compound	case	theory	remark	result
amorphous ternary oxide containing gallium and zinc in a mole ratio of 1 to 5	O vacancy (charge +1; the missing O was bonded to 4 Zn; nearest metals Zn at 1.5 Å, Zn at 2.0 Å, Zn at 2.0 Å, Zn at 2.9 Å and Zn at 3.5 Å)	r2SCAN	not checked against measurements; a learned potential made the glass; this form is never the stable one in HSE06	standard deviation of the full EPR spectrum due to In, Ga and H hyperfine splittings 0.4 mT; standard deviation of the full EPR spectrum due to In, Ga and H hyperfine splittings excluding the largest-contributing nucleus 0.2 mT; PR_spin (fraction of cell, ≈150 atoms) 0.085
amorphous ternary oxide containing indium and gallium in a mole ratio of 1 to 1	O vacancy (charge +1; the missing O was bonded to 3 In and 1 Ga; nearest metals In at 1.9 Å, In at 2.1 Å, Ga at 2.4 Å, In at 2.6 Å and In at 3.8 Å)	LAK on r2SCAN geometries	not checked against measurements; a learned potential made the glass; this form is never the stable one in HSE06	standard deviation of the full EPR spectrum due to In, Ga and H hyperfine splittings 328.1 mT; standard deviation of the full EPR spectrum due to In, Ga and H hyperfine splittings excluding the largest-contributing nucleus 30.8 mT; PR_spin (fraction of cell, ≈180 atoms) 0.042
amorphous In-Ga-Zn oxide (In:Ga:Zn = 1:4:1)	O vacancy (charge +1; the missing O was bonded to 1 In and 2 Ga; nearest metals Ga at 1.5 Å, Ga at 1.8 Å, In at 2.2 Å, Ga at 3.4 Å and In at 3.4 Å)	HSE06 on r2SCAN geometries	not checked against measurements; a learned potential made the glass; this form is never the stable one in HSE06	standard deviation of the full EPR spectrum due to In, Ga and H hyperfine splittings 49.2 mT; standard deviation of the full EPR spectrum due to In, Ga and H hyperfine splittings excluding the largest-contributing nucleus 32.5 mT; PR_spin (fraction of cell, ≈170 atoms) 0.042
InGaZnO<sub>4</sub> in the amorphous phase	O vacancy holding one H (charge 0; as H on metal; the missing O was bonded to 2 Ga and 1 Zn; nearest metals Zn at 1.8 Å, Ga at 1.9 Å, Ga at 1.9 Å, Zn at 3.2 Å and In at 3.3 Å)	LAK on r2SCAN geometries	not checked against measurements; a learned potential made the glass; it may ionize in a larger cell; this form is never the stable one in HSE06	standard deviation of the full EPR spectrum due to In, Ga and H hyperfine splittings 138.0 mT; standard deviation of the full EPR spectrum due to In, Ga and H hyperfine splittings excluding the largest-contributing nucleus 22.8 mT; PR_spin (fraction of cell, ≈170 atoms) 0.026
amorphous ternary oxide containing gallium and zinc in a mole ratio of 1 to 2	O vacancy (charge +1; the missing O was bonded to 1 Ga and 3 Zn; nearest metals Ga at 1.9 Å, Zn at 2.2 Å, Zn at 2.3 Å, Zn at 2.5 Å and Zn at 3.5 Å)	LAK on r2SCAN geometries	not checked against measurements; a learned potential made the glass; it may ionize in a larger cell; this form is never the stable one in HSE06	standard deviation of the full EPR spectrum due to In, Ga and H hyperfine splittings 104.4 mT; standard deviation of the full EPR spectrum due to In, Ga and H hyperfine splittings excluding the largest-contributing nucleus 1.3 mT; PR_spin (fraction of cell, ≈160 atoms) 0.040
amorphous In-Ga-Zn-O (In:Ga:Zn = 1:3:6)	O vacancy (charge +1; the missing O was bonded to 2 Ga and 2 Zn; nearest metals Ga at 1.9 Å, Zn at 2.4 Å, Zn at 2.4 Å, Ga at 2.7 Å and Ga at 3.5 Å)	r2SCAN	not checked against measurements; a learned potential made the glass; this form is never the stable one in HSE06	standard deviation of the full EPR spectrum due to In, Ga and H hyperfine splittings 99.6 mT; standard deviation of the full EPR spectrum due to In, Ga and H hyperfine splittings excluding the largest-contributing nucleus 3.0 mT; PR_spin (fraction of cell, ≈150 atoms) 0.034
amorphous Ga-Zn oxide (Ga:Zn = 2:1)	O vacancy (charge +1)	LAK on r2SCAN geometries	not checked against measurements; a learned potential made the glass; such forms are almost never the stable ones; some sites may ionize in a larger cell	average overall EPR linewidth (standard deviation) from In, Ga and H hyperfine interactions for 24 sites 82.4 mT; rms width of the whole ESR spectrum from In, Ga and H hyperfine splittings (smallest of 24 sites) 25.6 mT; maximum standard deviation of the full EPR spectrum due to In, Ga and H hyperfine coupling among 24 sites 137.2 mT; 1σ scatter over 24 sites in the square root of the second central moment of the full ESR spectrum from In, Ga and H hyperfine splittings 30.6 mT
amorphous In-Ga-Zn-O (In:Ga:Zn = 2:2:1)	interstitial H (charge 0; as H on metal; nearest metals In at 2.3 Å, Ga at 2.3 Å, In at 2.4 Å, Ga at 2.4 Å and Ga at 2.9 Å)	LAK on r2SCAN geometries	not checked against measurements; a learned potential made the glass; this form is never the stable one in HSE06	standard deviation of the full EPR spectrum due to In, Ga and H hyperfine splittings 30.7 mT; standard deviation of the full EPR spectrum due to In, Ga and H hyperfine splittings excluding the largest-contributing nucleus 22.2 mT; PR_spin (fraction of cell, ≈170 atoms) 0.026
Ga<sub>2</sub>O<sub>3</sub> in the amorphous phase	O vacancy (charge +1; the missing O was bonded to 2 Ga; nearest metals Ga at 1.8 Å, Ga at 1.9 Å, Ga at 2.6 Å, Ga at 3.6 Å and Ga at 3.6 Å)	HSE06 on r2SCAN geometries	not checked against measurements; a learned potential made the glass; the structure isn't a minimum in HSE06; this form is never the stable one in HSE06	standard deviation of the full EPR spectrum due to In, Ga and H hyperfine splittings 83.5 mT; standard deviation of the full EPR spectrum due to In, Ga and H hyperfine splittings excluding the largest-contributing nucleus 9.9 mT; PR_spin (fraction of cell, ≈180 atoms) 0.026
amorphous ternary oxide containing indium and zinc in a mole ratio of 1 to 3	O vacancy holding two H (charge +1; as two H on metals; the missing O was bonded to 1 In and 3 Zn; nearest metals Zn at 1.9 Å, Zn at 2.1 Å, Zn at 2.2 Å, In at 2.4 Å and Zn at 3.0 Å)	LAK on r2SCAN geometries	not checked against measurements; a learned potential made the glass; the structure isn't a minimum in HSE06; this form is never the stable one in HSE06	standard deviation of the full EPR spectrum due to In, Ga and H hyperfine splittings 9.5 mT; standard deviation of the full EPR spectrum due to In, Ga and H hyperfine splittings excluding the largest-contributing nucleus 5.2 mT; PR_spin (fraction of cell, ≈150 atoms) 0.112
amorphous In-Ga-Zn-O (In:Ga:Zn = 2:1:2)	O vacancy (charge +1; the missing O was bonded to 1 In, 1 Ga and 1 Zn; nearest metals Zn at 1.8 Å, In at 1.9 Å, Ga at 2.4 Å, Zn at 3.0 Å and In at 3.3 Å)	LAK on r2SCAN geometries	not checked against measurements; a learned potential made the glass; this form is never the stable one in HSE06	standard deviation of the full EPR spectrum due to In, Ga and H hyperfine splittings 89.3 mT; standard deviation of the full EPR spectrum due to In, Ga and H hyperfine splittings excluding the largest-contributing nucleus 8.9 mT; PR_spin (fraction of cell, ≈160 atoms) 0.057
amorphous In-Ga-Zn-O (In:Ga:Zn = 1:2:1)	O vacancy (charge +1; the missing O was bonded to 3 Ga; nearest metals Ga at 1.8 Å, Ga at 1.8 Å, Ga at 2.4 Å, Ga at 3.3 Å and Zn at 3.4 Å)	HSE06 on r2SCAN geometries	not checked against measurements; a learned potential made the glass; this form is never the stable one in HSE06	standard deviation of the full EPR spectrum due to In, Ga and H hyperfine splittings 52.6 mT; standard deviation of the full EPR spectrum due to In, Ga and H hyperfine splittings excluding the largest-contributing nucleus 19.9 mT; PR_spin (fraction of cell, ≈170 atoms) 0.041
amorphous In-Ga-Zn oxide (In:Ga:Zn = 1:3:2)	interstitial H (charge 0; as H on metal; nearest metals Zn at 1.7 Å, Zn at 1.9 Å, Zn at 2.7 Å, In at 2.8 Å and Zn at 2.8 Å)	r2SCAN	not checked against measurements; a learned potential made the glass; this form is never the stable one in HSE06	standard deviation of the full EPR spectrum due to In, Ga and H hyperfine splittings 14.6 mT; standard deviation of the full EPR spectrum due to In, Ga and H hyperfine splittings excluding the largest-contributing nucleus 3.2 mT; PR_spin (fraction of cell, ≈170 atoms) 0.047
amorphous In-Ga-Zn-O (In:Ga:Zn = 3:1:2)	O vacancy holding one H (charge 0; as H on metal; the missing O was bonded to 3 In and 1 Ga; nearest metals In at 2.0 Å, Ga at 2.1 Å, In at 2.2 Å, In at 2.3 Å and Zn at 3.2 Å)	r2SCAN	not checked against measurements; a learned potential made the glass; it may ionize in a larger cell; this form is never the stable one in HSE06	standard deviation of the full EPR spectrum due to In, Ga and H hyperfine splittings 310.0 mT; standard deviation of the full EPR spectrum due to In, Ga and H hyperfine splittings excluding the largest-contributing nucleus 200.7 mT; PR_spin (fraction of cell, ≈170 atoms) 0.061
amorphous In-Ga-Zn-O (In:Ga:Zn = 2:1:3)	O vacancy holding one H (charge 0; with one electron trapped on metals)	HSE06 on r2SCAN geometries	not checked against measurements; a learned potential made the glass; such forms are almost never the stable ones; most sites may ionize in a larger cell	average overall EPR linewidth (standard deviation) from In, Ga and H hyperfine interactions for 6 sites 276.7 mT; rms width of the whole ESR spectrum from In, Ga and H hyperfine splittings (smallest of 6 sites) 67.3 mT; maximum standard deviation of the full EPR spectrum due to In, Ga and H hyperfine coupling among 6 sites 563.8 mT; 1σ scatter over 6 sites in the square root of the second central moment of the full ESR spectrum from In, Ga and H hyperfine splittings 171.4 mT
amorphous In-Ga-Zn-O (In:Ga:Zn = 5:1:6)	O vacancy (charge +1; the missing O was bonded to 1 In, 1 Ga and 2 Zn; nearest metals Zn at 1.8 Å, Zn at 1.8 Å, In at 2.6 Å, Ga at 2.9 Å and Zn at 3.5 Å)	r2SCAN	not checked against measurements; a learned potential made the glass; it may ionize in a larger cell; this form is never the stable one in HSE06	standard deviation of the full EPR spectrum due to In, Ga and H hyperfine splittings 17.7 mT; standard deviation of the full EPR spectrum due to In, Ga and H hyperfine splittings excluding the largest-contributing nucleus 15.2 mT; PR_spin (fraction of cell, ≈160 atoms) 0.076
amorphous ternary oxide containing gallium and zinc in a mole ratio of 1 to 1	O vacancy holding one H (charge 0; as H on metal; the missing O was bonded to 2 Ga and 2 Zn; nearest metals Zn at 1.9 Å, Ga at 2.1 Å, Ga at 2.1 Å, Zn at 2.3 Å and Zn at 3.2 Å)	HSE06 on r2SCAN geometries	not checked against measurements; a learned potential made the glass; this form is never the stable one in HSE06	standard deviation of the full EPR spectrum due to In, Ga and H hyperfine splittings 17.9 mT; standard deviation of the full EPR spectrum due to In, Ga and H hyperfine splittings excluding the largest-contributing nucleus 2.0 mT; PR_spin (fraction of cell, ≈160 atoms) 0.038
amorphous In-Ga-Zn-O (In:Ga:Zn = 2:1:1)	O vacancy (charge +1; the missing O was bonded to 2 In and 2 Zn; nearest metals In at 2.1 Å, Zn at 2.2 Å, In at 2.3 Å, Zn at 2.5 Å and Zn at 3.5 Å)	LAK on r2SCAN geometries	not checked against measurements; a learned potential made the glass; it may ionize in a larger cell; this form is never the stable one in HSE06	standard deviation of the full EPR spectrum due to In, Ga and H hyperfine splittings 194.4 mT; standard deviation of the full EPR spectrum due to In, Ga and H hyperfine splittings excluding the largest-contributing nucleus 72.5 mT; PR_spin (fraction of cell, ≈170 atoms) 0.084
amorphous In-Ga-Zn-O (In:Ga:Zn = 4:1:1)	interstitial H (charge 0; as H on metal; nearest metals Zn at 1.7 Å, In at 2.5 Å, In at 2.7 Å, Zn at 2.9 Å and In at 3.1 Å)	LAK on r2SCAN geometries	not checked against measurements; a learned potential made the glass; the structure isn't a minimum in HSE06; this form is never the stable one in HSE06	standard deviation of the full EPR spectrum due to In, Ga and H hyperfine splittings 21.5 mT; standard deviation of the full EPR spectrum due to In, Ga and H hyperfine splittings excluding the largest-contributing nucleus 14.2 mT; PR_spin (fraction of cell, ≈170 atoms) 0.030
amorphous ternary oxide containing indium and gallium in a mole ratio of 1 to 2	O vacancy (charge +1; the missing O was bonded to 2 In and 2 Ga; nearest metals Ga at 1.7 Å, In at 2.0 Å, In at 2.4 Å, Ga at 2.5 Å and Ga at 3.4 Å)	HSE06 on r2SCAN geometries	not checked against measurements; a learned potential made the glass; this form is never the stable one in HSE06	standard deviation of the full EPR spectrum due to In, Ga and H hyperfine splittings 130.5 mT; standard deviation of the full EPR spectrum due to In, Ga and H hyperfine splittings excluding the largest-contributing nucleus 43.7 mT; PR_spin (fraction of cell, ≈180 atoms) 0.045
amorphous In-Ga oxide (In:Ga = 1:5)	O vacancy holding one H (charge 0; as H on metal; the missing O was bonded to 1 In and 2 Ga; nearest metals Ga at 1.8 Å, In at 2.1 Å, Ga at 2.7 Å, Ga at 3.5 Å and Ga at 3.6 Å)	r2SCAN	not checked against measurements; a learned potential made the glass; it may ionize in a larger cell; this form is never the stable one in HSE06	standard deviation of the full EPR spectrum due to In, Ga and H hyperfine splittings 504.2 mT; standard deviation of the full EPR spectrum due to In, Ga and H hyperfine splittings excluding the largest-contributing nucleus 41.3 mT; PR_spin (fraction of cell, ≈180 atoms) 0.051
amorphous In-Ga-Zn oxide (In:Ga:Zn = 1:1:4)	O vacancy (charge +1; the missing O was bonded to 4 Zn; nearest metals Zn at 1.9 Å, Zn at 1.9 Å, Zn at 2.7 Å, Zn at 2.7 Å and Zn at 3.4 Å)	r2SCAN	not checked against measurements; a learned potential made the glass; it may ionize in a larger cell; this form is never the stable one in HSE06	standard deviation of the full EPR spectrum due to In, Ga and H hyperfine splittings 14.4 mT; standard deviation of the full EPR spectrum due to In, Ga and H hyperfine splittings excluding the largest-contributing nucleus 10.3 mT; PR_spin (fraction of cell, ≈160 atoms) 0.059
amorphous In-Ga-Zn-O (In:Ga:Zn = 4:2:3)	O vacancy (charge +1; the missing O was bonded to 1 In, 1 Ga and 2 Zn; nearest metals Ga at 1.7 Å, Zn at 2.1 Å, Zn at 2.2 Å, In at 2.4 Å and Zn at 3.5 Å)	HSE06 on r2SCAN geometries	not checked against measurements; a learned potential made the glass; this form is never the stable one in HSE06	standard deviation of the full EPR spectrum due to In, Ga and H hyperfine splittings 74.4 mT; standard deviation of the full EPR spectrum due to In, Ga and H hyperfine splittings excluding the largest-contributing nucleus 15.8 mT; PR_spin (fraction of cell, ≈170 atoms) 0.038
amorphous In-Ga-Zn-O (In:Ga:Zn = 3:1:1)	O vacancy holding one H (charge 0; as H on metal; the missing O was bonded to 3 In and 1 Ga; nearest metals Ga at 1.6 Å, In at 2.3 Å, In at 2.5 Å, In at 3.6 Å and Ga at 3.8 Å)	HSE06 on r2SCAN geometries	not checked against measurements; a learned potential made the glass; it may ionize in a larger cell; this form is never the stable one in HSE06	standard deviation of the full EPR spectrum due to In, Ga and H hyperfine splittings 148.6 mT; standard deviation of the full EPR spectrum due to In, Ga and H hyperfine splittings excluding the largest-contributing nucleus 29.5 mT; PR_spin (fraction of cell, ≈170 atoms) 0.026